DFT results

1. Ba2Mn3As2O2 (I-4m2), -3% uniaxial strain along [110], other dimensions held: DFT-PBE net magnetic moment 0.4 μB/atom